Computed values

unsupported (001) nanosheet comprising 6 cationic layers of t-Hf0.5Zr0.5O2 (P42/nmc), indexed on a 3.6 × 3.6 × 5.2 Å cell, Hf and Zr in alternate planes, with 1 × (3 O replaced by 2 N) on each face per 26 Å² cell / r2SCAN+rVV10 (remark: not checked against measurements; the film left that phase as it relaxed, and what it became depends on the search) / effective coordination number in cation layer 1 from the surface, averaged over both faces: 4.9 / effective coordination number in cation layer 2 from the surface, averaged over both faces: 6.1 / effective coordination number in cation layer 3 from the surface, averaged over both faces: 6.9
unsupported 6-cation-layer ZrO2 (001) slab cleaved from the monoclinic P21/c phase, 2-by-1 cell, both faces clean / r2SCAN+rVV10 (remark: not checked against measurements) / effective coordination number in cation layer 1 from the surface, averaged over both faces: 4.8 / effective coordination number in cation layer 2 from the surface, averaged over both faces: 6.5 / effective coordination number in cation layer 3 from the surface, averaged over both faces: 6.6
Pbcn HfO2 (101) slab in vacuum (12 cation layers), hkl relative to a 4.9 Å × 5.7 Å × 5.2 Å cell, unpassivated / r2SCAN+rVV10 (remark: not checked against measurements) / effective coordination number in cation layer 1 from the surface, averaged over both faces: 5.0 / effective coordination number in cation layer 2 from the surface, averaged over both faces: 5.4 / effective coordination number in cation layer 3 from the surface, averaged over both faces: 5.7 / effective coordination number in cation layer 4 from the surface, averaged over both faces: 5.9 / effective coordination number in cation layer 5 from the surface, averaged over both faces: 5.9 / effective coordination number in cation layer 6 from the surface, averaged over both faces: 5.9
free-standing (100) film of 2 cation layers cut from body-centred tetragonal (P42/mnm) GaN, hkl relative to a 5.5 Å × 5.5 Å × 3.2 Å cell, unpassivated / r2SCAN+rVV10 (remark: not checked against measurements) / effective coordination number in cation layer 1 from the surface, averaged over both faces: 3.2
free-standing α-Ga2O3(01-12) thin film (corundum, R-3c, 4 cation layers), hkl relative to a 5.0 Å × 5.0 Å × 13.4 Å cell, unpassivated / r2SCAN+rVV10 (remark: not checked against measurements) / effective coordination number in cation layer 1 from the surface, averaged over both faces: 4.7 / effective coordination number in cation layer 2 from the surface, averaged over both faces: 5.65
freestanding anatase-phase (I41/amd) TiO2 nanosheet with (100) faces and 8 cation layers, ε_∥ = -2% (biaxial), no surface passivation / r2SCAN+rVV10 (remark: not checked against measurements) / effective coordination number in cation layer 1 from the surface, averaged over both faces: 4.5 / effective coordination number in cation layer 2 from the surface, averaged over both faces: 5.7 / effective coordination number in cation layer 3 from the surface, averaged over both faces: 5.9 / effective coordination number in cation layer 4 from the surface, averaged over both faces: 5.9
isolated Al2O3(100) slab of 6 cation layers built from the θ phase (C2/m), planes indexed in a 11.8 × 2.9 × 5.6 Å lattice, (2×1) surface mesh, loading of 1 H2O/33 Å² on each face / r2SCAN+rVV10 (remark: not checked against measurements) / effective coordination number in cation layer 1 from the surface, averaged over both faces: 4.7 / effective coordination number in cation layer 2 from the surface, averaged over both faces: 4.9 / effective coordination number in cation layer 3 from the surface, averaged over both faces: 4.9
unsupported (0001) nanosheet of 4 cation layers taken from the wurtzite polymorph of ZnO (P6_3mc), 2×2 lateral supercell (A = 36 Å²), F⁻ anions added on the positive polar face and H⁺ cations on the negative one, 2 per face / r2SCAN+rVV10 (remark: not checked against measurements) / eff. coordination no., cation layer 1 from the positive-polarization side: 4.3 / eff. coordination no., cation layer 2 from the positive-polarization side: 4.0 / eff. coordination no., cation layer 3 from the positive-polarization side: 4.0 / eff. coordination no., cation layer 4 from the positive-polarization side: 3.8